Calculated properties

HISS predicts that H_i near the interfaces of the ZrO₂/SiO₂/Si(001) stack (1.6 Å into the amorphous ZrO2 from interface 3, the second interface of SiO2 with ZrO2, bonded to 1 O at charge +1, bonded to 2 Zr at charge -1, Fermi level at the VBM of Si, against H2 molecules) (remark: one site in one model; its depth differs with its charge; not checked against measurements) has an E^f (q = -1) of 1.59 eV.
PBEsol ΔSCF on r2SCAN+rVV10 geometries gives a C atom (bonded to 3 H and C; one of 6 alike) of intact adsorbed Al(iPr)3 on α-cristobalite SiO2(101) with 4.9 single silanols per nm² (coverage 0.61 per nm²) (remark: its lab check passed, but had no case like this) a binding energy Eb of the carbon 1s level with respect to the vacuum level of the surface without adsorbates (calibrated to one measured line) of 289.21 eV.